Simulation summary

tetragonal zirconium vanadium silicide (ZrVSi) [P4/nmm, tetragonal], (100) face, slab thickness = 3.7 Å / PBE / average nearest-neighbour interatomic distance: 2.541 Å / film thickness (nucleus to nucleus): 1.865 Å / minimum distance between any two atoms: 2.471 Å